Computed values

With transition-state theory on r2SCAN+rVV10, we obtain for the reaction [C4H10O3P]H* + HfCl4 → [C4H10O3P]HfCl3* + HCl at a full inhibitor layer of butylphosphonic acid (bound by BuPO3H2 → PC4H10O3* + ½ H2; 5.7 per nm²), less one molecule per cell, on bare Ru(0001) (1.57 nm² cell, gas at 10 Pa) (remark: not checked against measurements; a higher saddle may lie on the way; from a constrained structure, not a true saddle; the reference layer relaxed to a lower form; the top may be a constrained point on the way into the layer; with estimated vibrations) an Arrhenius activation energy E_a with the adsorbed state as initial state, T = 250 °C of 0.73 eV, a log10 of the first-order pre-exponential factor for reaction of the adsorbed species in s⁻¹ at 250 °C of 12.4, a log10 of the first-order rate constant for reaction of the adsorbed species, in s⁻¹, at 250 °C of 5.3, a log k_b (base 10, backward reaction, s⁻¹) at 250 °C of -9.3 and a base-10 logarithm of the reactive sticking coefficient, 250 °C of -9.0.
With transition-state theory on ωB97M-V//r2SCAN+rVV10, we obtain for tricarbonyl(trimethylenemethane)ruthenium adsorbed on a full inhibitor layer of benzoic acid (bound by PhCOOH + OH* → C7H5O2* + H2O; 3.4 per nm²), less one molecule per cell, on a-SiO2 (4.1 OH/nm²) (1.45 nm² supercell) (remark: not checked against measurements; one patch of a glass that a learned potential made; the slab has a lower form; with estimated vibrations) an Arrhenius activation energy of molecular desorption at 250 °C of 0.78 eV, a log10 of the molecular desorption rate constant in s⁻¹ at 150 °C of 8.3, a log10 of the molecular desorption rate constant in s⁻¹ at 250 °C of 10.1 and a log10 of the molecular desorption rate constant in s⁻¹ at 350 °C of 11.2.
Calculations on the reaction Ru(CO)3(dmbd·H)* + H2 → Ru(CO)2(dmbd·H)(H2)* + CO on TiN(111), with a full layer of O in the places of the next N, and H on one O in three, carrying the product of O-H* + Ru(dmbd)(CO)3 → O-Ru(CO)3(dmbd·H)* (0.93 nm² surface unit cell, gas-phase pressure of 10 Pa) with transition-state theory on rev-vdW-DF2//r2SCAN+rVV10 (remark: not checked against measurements; a structure isn't fully relaxed) yield a log k_b (base 10, backward reaction, s⁻¹) at 250 °C of 11.3, an Arrhenius activation energy for desorption of the gaseous product at 250 °C of 0.21 eV and a log10(k_des/s⁻¹) of the gaseous product at 250 °C of 12.4.
With r2SCAN+rVV10, we obtain for trimethylgallium adsorbed on a full inhibitor layer of aniline (bound by aniline + OH* → C6H6N* + H2O; 4.2 per nm²) on a-HfO2 (6.7 OH/nm²) (1.19 nm² supercell) (remark: one patch of a glass that a learned potential made) a d_min(Ga_molecule–C_inhibitor) of 2.81 Å, a Ga height of the precursor above the pristine layer's top heavy atom of -0.2 Å and a q_Bader of the adsorbed molecule of -0.04 e.
Calculations on the reaction N-H* + HfCl4 → N-HfCl3* + HCl at a full inhibitor layer of pinacolborane (bound by HBpin + H* → BC6H12O2* + H2; 1.7 per nm²) on a-Si3N4 with 4.3 NH2/nm² and 4.3 NH/nm² (1.16 nm² supercell) with rev-vdW-DF2//r2SCAN+rVV10 (remark: not checked against measurements; an unconfirmed saddle; its edge-sharing tetrahedra may be unusually reactive; one patch of a glass that a learned potential made; the slab has a lower form) yield an E_TS relative to the separated reactants of -0.14 eV, a transition-state energy relative to the adsorbed state of 1.16 eV and an E_TS(inhibited) − E_TS(uninhibited), each at its best site of 0.93 eV.
With transition-state theory on r2SCAN+rVV10, we obtain for tetrakis(dimethylamido)molybdenum adsorbed on a full inhibitor layer of butanethiol (bound by BuSH → C4H9S* + ½ H2; 6.1 per nm²), less one molecule per cell, on clean (110) facet of W (1.48 nm² surface unit cell, gas-phase pressure of 10 Pa) (remark: not checked against measurements; the reference layer relaxed to a lower form; with estimated vibrations) a log10 of the equilibrium site occupancy (fraction of sites) by the intact molecule at 250 °C, neglecting reactions of -10.1.
With transition-state theory on r2SCAN+rVV10, we obtain for the reaction C2H5S* → C2H5* + S* at a full inhibitor layer of diethyl disulfide (bound by Et2S2 → 2 C2H5S*; 2.6 per nm²) on clean (110) facet of Mo (1.54 nm² supercell) (remark: this method missed its lab check on layers' densities and losses; the loss may only thin the layer; the product can fall back, so it assumes a further step that takes 1 s; the products may lie far above their lowest places; with estimated vibrations) a log10 of the site-normalised net rate (s⁻¹) at 150 °C, parallel reactions not considered of 7.8, a log10 of the site-normalised net rate (s⁻¹) at 250 °C, parallel reactions not considered of 7.6, a log10 of the site-normalised net rate (s⁻¹) at 350 °C, parallel reactions not considered of 6.4 and a log10 of the site-normalised net rate (s⁻¹) at 450 °C, parallel reactions not considered of 5.5.
Calculations on H2 adsorbed on amorphous MoO3 with 4.1 OH per nm² (a model of molybdenum's native oxide), carrying the product of O-H* + Mo(NMe2)4 → O-Mo(NMe2)3* + HNMe2 (1.46 nm² surface unit cell, gas-phase pressure of 10 Pa) with transition-state theory on r2SCAN+rVV10 (remark: not checked against measurements; includes a rearrangement of the surface; its electronic state is in doubt; one patch of a glass that a learned potential made; the precursor's own reaction is doubtful) yield a log10 of the equilibrium site occupancy (fraction of sites) by the intact molecule at 250 °C, neglecting reactions of -10.5.
With transition-state theory on r2SCAN+rVV10, we obtain for the reaction N-H* + Ru(EtCp)2 → N-Ru(EtCp)* + EtCpH (Ru(EtCp)2 = bis(ethylcyclopentadienyl)ruthenium) at a full inhibitor layer of (dimethylamino)trimethylsilane (bound by SiMe3(NMe2) + H* → SiC3H9* + C2H7N; 2.5 per nm²), less one molecule per cell, on amorphous Si2N2O slab bearing NH2 (1.7 nm⁻²), OH (3.4 nm⁻²) and NH (3.4 nm⁻²) (1.18 nm² surface unit cell, gas-phase pressure of 10 Pa) (remark: not checked against measurements; its edge-sharing tetrahedra may be unusually reactive; one patch of a glass that a learned potential made; the slab has a lower form; with estimated vibrations) a log10 of the first-order pre-exponential factor for reaction of the adsorbed species in s⁻¹ at 250 °C of 12.8 and a log10 of the first-order rate constant for reaction of the adsorbed species, in s⁻¹, at 250 °C of -13.4.
Calculations on the reaction [C4H9O3P]H* + MoCl5 → [C4H9O3P]MoCl4* + HCl at a full inhibitor layer of butylphosphonic acid (bound by BuPO3H2 → PC4H10O3* + ½ H2; 5.2 per nm²) on bare cubic TaN(100), distorted (1.54 nm² cell, gas at 10 Pa) with transition-state theory on rev-vdW-DF2//r2SCAN+rVV10 (remark: not checked against measurements; each molecule is taken to wait as the bound ion; its electronic state is in doubt; the adsorbed precursor is ionized, so this holds only at about one per cell; the ideal slab's distortion is peculiar to this cell; with estimated vibrations) yield a log10 of the site-normalised net rate (s⁻¹) at 250 °C, parallel reactions not considered of -18.3, a log10 of the site-normalised net rate (s⁻¹) at 400 °C, parallel reactions not considered of -13.9 and a log10 of the site-normalised net rate (s⁻¹) at 550 °C, parallel reactions not considered of -11.8.
With transition-state theory on rev-vdW-DF2//r2SCAN+rVV10, we obtain for the reaction C4H9S* + H2 → BuSH + H* at a full inhibitor layer of butanethiol (bound by BuSH → C4H9S* + ½ H2; 5.4 per nm²) on clean (111) facet of Pt (1.67 nm² surface unit cell, gas-phase pressure of 10 Pa) (remark: r2SCAN+rVV10 missed its lab check on layers' densities and losses; a lower path may exist; the reference surface relaxed to a lower form) an Arrhenius activation energy E_a with the adsorbed state as initial state, T = 250 °C of 0.76 eV, a log10 of the first-order rate constant for reaction of the adsorbed species, in s⁻¹, at 250 °C of 1.9, a log k_b (base 10, backward reaction, s⁻¹) at 250 °C of 11.5 and a base-10 logarithm of the reactive sticking coefficient, 250 °C of -9.5.
Calculations on the reaction F* + Hf(NEtMe)4 → NEtMe* + HfF(NEtMe)3 (Hf(NEtMe)4 = tetrakis(ethylmethylamido)hafnium) on Al2O3 (amorphous, 7.2 surface F per nm²) (2.22 nm² supercell) with rev-vdW-DF2//r2SCAN+rVV10 (remark: r2SCAN+rVV10 missed its lab check on barriers; a lower path may exist; one patch of a glass that a learned potential made; the saddle may be that of another motion; the slab has a lower form) yield an E_TS relative to the separated reactants of -0.12 eV.